According to MACE-MPA-0 (machine-learned potential), a (11-20)-oriented surface of ordered GaP<sub>0.5</sub>Sb<sub>0.5</sub> (P3m1) (slab thickness = 6.2 Å) has a surface energy of 0.4 J/m2.

At the WC level, the (010) surface of Fe2SbAsS2 (P-1) (16.1 Å film) (remark: doubtful: it includes the strain energy of another functional's geometry) shows a surface energy of 1.4 J/m2.

According to rVV10, Hf substituting for Pa in PaCl5 (C2/c) (25% Hf) has a total magnetic moment per cell of 1 μ_B and a maximum site-projected spin moment of 0.354 μ_B.

According to GGA-PBEsol, a (1 1 1)-oriented surface of diamond cubic Si (H-terminated 12.6 Å slab) has a VBM depth below vacuum of 4.7 eV.

According to MACE-MPA-0 (machine-learned potential), a neutral Se-on-Ni antisite defect in Al1 Li1 Ni4 Se8 (I-4m2) (pure-element reservoirs, 28-atom supercell) has an E<sub>form</sub> of 1.6 eV.

According to PBE+D3(BJ), Ge incorporated on the As sublattice (next to 3 Mg and 1 Sn) in As2 Mg1 Sn1 (R3m) (on 1 of 14 sublattice sites) (remark: doubtful: it includes the strain energy of another functional's geometry) has an energy of substitution of 1.7 eV.

According to GGA-PBE, a 2D sheet of Ge1 Sb2 Te4 has a VBM depth below vacuum of 4.9 eV.

According to PBEsol+D3(BJ), a 2D sheet of Ga1 S3 Sb3 Se1 Te2 (Cm) (1-layer slab) (remark: doubtful) has a VBM depth below vacuum of 5.5 eV.

According to HSE06 hybrid DFT, the (100) surface of Mg2SnO4 (Pbam) (10.4 Å film) has an electron affinity of 4.4 eV.

At the GGA-PBE level, a (0 0 1)-oriented surface of I2 Sr1 (Pnma) (slab thickness = 17.0 Å) shows a mean NN distance of 3.256 Å, a film thickness measured between the outermost atomic centers of 15.77 Å and a minimum interatomic distance of 3.077 Å.

According to r²SCAN+rVV10, a neutral native S interstitial in molybdenite (MoS<sub>2</sub>) (P6<sub>3</sub>/mmc) (biaxially strained by +0.75% in the (0001) plane, supercell of 24 atoms, molybdenum-rich) has an E<sub>form</sub> of 4.1 eV.

At the HSE06@PBE level, a 2D sheet of S1 Se1 Zr1 shows an electron affinity of 4.8 eV.

According to PBE0@PBE, a (11-20)-oriented surface of α-BeO (slab thickness = 8.1 Å) has a calculated direct band gap of 8.329 eV. Experiment gives bulk BeO (P63mc) a band gap of 10.5 eV.

At the HSE06@PBE level, a (0 1 0)-oriented surface of Mg2 O3 Zn1 (C2/m) (slab thickness = 13.6 Å) shows a calculated direct band gap of 3.220 eV.

According to GGA-PBE, a (0 1 0)-oriented surface of ordered NbW<sub>0.5</sub>Mo<sub>0.5</sub> (Cmm2) (slab thickness = 6.9 Å) has a mean NN distance of 2.743 Å, a film thickness measured between the outermost atomic centers of 4.639 Å and a minimum interatomic distance of 2.701 Å.

According to MACE-MPA-0 (machine-learned potential), Hf incorporated on the Ta sublattice in ordered Ta<sub>0.5</sub>Nb<sub>0.5</sub>Co<sub>2</sub> (F-43m) (on 1 of 4 sublattice sites) has an energy of substitution of -0.4 eV.